r²SCAN run on monoclinic Al2AsN (No. 8) finished: mean distance from N to its 4 nearest neighbours = 1.948 Å, mean distance from As to its 4 nearest neighbours = 2.424 Å
HSE12 run on monoclinic ZrS3 (No. 11) finished: calculated widest gap near the Fermi level = 2.274 eV, calculated gap between filled and empty levels = 2.274 eV; vs experiment: optical gap = 2.2 eV (ZrSe3 type, optical absorption)
SevenNet-0 (machine-learned potential) run on orthorhombic DyAlO3 (No. 62) finished: formation energy = -3.38 eV per atom; vs experiment: formation enthalpy = -1794.6 kJ/mol (perovskite, 298 K)
PET-MAD-S 1.6 (machine-learned potential) run on Ca2Cu4Si3P (P4mm), neutral Cu vacancy (next to 2 P and 2 Si), 30-atom cell, from the pure elements finished: formation energy = 0.88 eV
HSE06 run on cubic NbCoNiAl (No. 216) (remark: doubtful: it includes the strain energy of another functional's geometry) finished: formation energy = -0.49 eV per atom
SevenNet-l3i5 (machine-learned potential) run on tetragonal TiVN (No. 129), (100) face, 4.5 Å thick film finished: surface energy = 2.62 J/m²
r2SCAN+D3(BJ)-ATM run on Cs2MoOCl5 (I4mm), F substituting for O, 1 in 4 finished: net spin moment of the cell = 5 μB, largest spin moment on one atom = 1.195 μB
r2SCAN+rVV10 run on tetragonal MnPd12Au3 (No. 123), neutral gold monovacancy (site 2 of 2), 32 atoms/cell finished: density of states within about 0.4 eV of the Fermi level = 1.017 states/eV per atom, spin polarisation near the Fermi level = -10.72 %, largest spin moment on one atom = 4.306 μB
PBEsol run on Hf2MoGa5 (I4/mmm) finished: density of states within about 0.4 eV of the Fermi level = 0.495 states/eV per atom
HSE06 run on infinite-layer CaCuO2 finished: calculated band gap = 0.00 eV; vs experiment: band gap = 1.5 eV
PET-OMat-S (machine-learned potential) run on tetragonal Zr3NbPd2 (No. 123) finished: elastic constant C44 = 43.86 GPa, Poisson's ratio (Hill average) = 0.388, longitudinal speed of sound in a polycrystal = 4.469 km/s, transverse speed of sound in a polycrystal = 1.910 km/s, elastic Debye temperature = 239.6 K
PBEsol run on monoclinic Y6ZnSe5 (No. 12), (010) face, 18.2 Å thick film finished: work function = 2.90 eV